{"formula": "Fr2ZnF4", "sg": "I4/mmm", "xc": "r²SCAN", "lowest zone-centre optic mode frequency (negative when imaginary) [1/cm]": 49.16, "one-third of the trace of the high-frequency dielectric tensor": 2.582, "static refractive index n(0) averaged over directions": 1.607, "signed birefringence (nε − nω)": -0.007}
{"formula": "CsMg4P2As", "sg": "P4/mmm", "xc": "PBEsol", "C13 [GPa]": 10.96, "C33 [GPa]": 42.38, "C44 [GPa]": 9.89, "polycrystalline Poisson's ratio ν (Hill average)": 0.235, "polycrystalline P-wave velocity [km s⁻¹]": 4.295, "aggregate shear-wave velocity VS [km s⁻¹]": 2.528}
{"formula": "In4NP2Bi", "sg": "Pmm2", "xc": "HSE06", "formation energy per atom [eV/atom]": 0.04}
{"formula": "In2Al3GaAs4P2", "sg": "Cm", "case": "at 2 GPa", "xc": "N12", "mean atomic volume [Å3/atom]": 22.6}